Computed values

calcium indate [Fd-3m, cubic] | a learned potential, on slabs that it relaxed and DFT didn't | weighted surface energy ⟨γ⟩ from the Wulff construction (slabs optimised with an ML potential, not with DFT): 1.27 J/m^2 | area fraction of the dominant facet family in the Wulff shape (MLIP-relaxed slabs, no DFT relaxation): 72 % | equilibrium crystal shape (ECS) flatness (slabs relaxed by ML potential, not DFT): 1 | elongation of the Wulff construction from slabs optimized with a machine learning interatomic potential but not with DFT: 1 | Wulff shape sphericity (MLIP-relaxed slabs, no DFT relaxation): 0.89
Al3GeSr [P4/mmm, tetragonal], (001) surface, alternative slab cut | r²SCAN | surface formation energy: 0.67 J/m^2
Sc4Zr3O12 [P-1] | r²SCAN | mass per unit volume: 4.81 g cm⁻³ | E_compound − E_competing phases: 20 meV per atom | cohesive energy (E_coh): 7.32 eV per atom
Ca2Cu2Ga [Immm, orthorhombic], (013) surface | r²SCAN | surface formation energy: 0.90 J/m^2
bismuth dioxide [C2/c, monoclinic] | HSE06 | calculated direct band gap: 2.40 eV; vs measured: optical gap = 2.0 eV (monoclinic, powder, UV-Vis diffuse reflectance)
Nb3SbSe6 [P6322, hexagonal] | r²SCAN+rVV10 | modulus of elasticity in shear: 43 GPa | Young's modulus: 107 GPa
As16BeCa7Mn16 [Pm, monoclinic] | r²SCAN | formation enthalpy: -0.83 eV per atom
scheelite-type SrMoO4 [I41/a], (114) surface | r²SCAN | surface formation energy: 0.63 J/m^2
As6O25Si5 [P-1, triclinic] | r²SCAN | K_0: 76 GPa
Cu3Nb7O19 [P21, monoclinic] | r²SCAN+U | K_0: 162 GPa
Al12Cd4PbS21 [Fmm2, orthorhombic] | r²SCAN | total magnetic moment per atom: 0.00 Bohr magnetons per atom
Ga3Sc [P63/mmc, hexagonal], (10-10) surface | r²SCAN | surface formation energy: 0.90 J/m^2
Hf5Li12N12Ti [P1, triclinic] | r²SCANh | atomic volume: 9.7 A^3/atom
CoKO2 [R-3m, rhombohedral], (11-26) surface, NSP calculation | r²SCAN+U+rVV10 | surface formation energy: 1.57 J/m^2
B5SiTa4 [Cmcm, orthorhombic] | r²SCAN | mass per unit volume: 12.52 g cm⁻³ | E_compound − E_competing phases: 23 meV per atom | cohesive energy (E_coh): 7.48 eV per atom | DOS at the Fermi level: 0.21 per eV per atom
BaMn15S16 [R-3m, rhombohedral] | HSE06 | total magnetic moment per atom: 0.16 Bohr magnetons per atom